According to rev-vdW-DF2, CH3CH2OH* → CH2CH2OH* + H* on Mo(110) precovered with 1.8 CH2CHCHCH2/nm² (cell cross-section 1.12 nm^2) (remark: not checked against measurements; the layer has a lower arrangement that the search missed) has a reaction energy at infinite separation of the adsorbed species of -0.57 eV.
According to RPBE//rev-vdW-DF2, the reaction Ru(tmm)(CO)* → Ru(tmm)* + CO* on Al/Ru-terminated RuAl(110) (tmm: trimethylenemethane) (remark: this method puts whole depositions too far uphill) has a reaction energy at infinite separation of the adsorbed species of -0.26 eV.
According to optB88-vdW//rev-vdW-DF2, the reaction Al(CH3)F* → Al(CH3)* + F* on Al-terminated D023-ZrAl3(110) (remark: this method puts whole depositions too far uphill) has a reaction energy at infinite separation of the adsorbed species of 0.22 eV.
At the rev-vdW-DF2 level, the reaction NiHCl* → NiCl* + H* on Al-terminated Ni2Al3(10-11) (remark: this method puts whole depositions too far uphill) shows a reaction energy at infinite separation of the adsorbed species of -0.03 eV.
At the optB88-vdW//rev-vdW-DF2 level, the reaction N2H4* → 2 NH2* on Ru(10-15) precovered with 0.6 cymene per nm² (1.69 nm² cell, cymene: p-cymene) (remark: not checked against measurements; the search may have missed a lower arrangement of the layer) shows a reaction energy at infinite separation of the adsorbed species of -2.50 eV.
At the r²SCAN+rVV10//rev-vdW-DF2 level, the elementary step cyclo[C(CHO)CHCHCHCH]* + O* -> cyclo[C(CO)CHCHCHCH]* + OH* on the Pt(111) surface (remark: not checked against measurements) shows a reaction energy at infinite separation of the adsorbed species of -0.33 eV.
At the optB88-vdW//rev-vdW-DF2 level, CH2* → CH* + H* on Al/Cu-terminated θ-CuAl2(101) (remark: not checked against measurements) shows a reaction energy at infinite separation of the adsorbed species of 0.29 eV.
According to r²SCAN+rVV10//rev-vdW-DF2, Al(CH3CH(CH2)CH3)3* → Al(CH3CH(CH2)CH3)2* + CH3CH(CH2)CH3* at the Al-terminated NiAl (100) surface (remark: this method puts whole depositions too far uphill) has a reaction energy at infinite separation of the adsorbed species of -1.02 eV.
At the optB88-vdW//rev-vdW-DF2 level, the reaction Ni(Cp)* → Ni(cyclo[CCHCHCHCH])* + H* on Si-terminated NiSi2(111) precovered with 15.6 Ni per nm² (1.15 nm² cell) (remark: this method puts whole depositions too far uphill) shows a reaction energy at infinite separation of the adsorbed species of 0.87 eV.
At the HSE06-D3(BJ)//r²SCAN+rVV10 level, the reaction SiH4(g) → SiH3* + H* (dissociative adsorption) at the two atoms of one dimer (bare As and bare As) on bare AlAs(001)-c(4×4)β (dimer in the middle of its block, 1.28 nm² surface cell) (remark: not checked against measurements; other bonds change too) shows an E(product) − E(separated reactants) of 0.48 eV.
At the rev-vdW-DF2 level, the elementary step MoBr4* + SiH3* → MoBr3* + SiH3Br* on Si-terminated Mo5Si3(110) (remark: this method puts whole depositions too far uphill) shows a reaction energy at infinite separation of the adsorbed species of -1.19 eV.
According to rev-vdW-DF2, the elementary step cyclo[CH2CH2CHCHCH2CHCHCH]* + O* -> cyclo[CCH2CH2CHCHCHCH2CH]* + OH* on the Ir(100) surface (remark: not checked against measurements) has a reaction energy at infinite separation of the adsorbed species of -0.15 eV.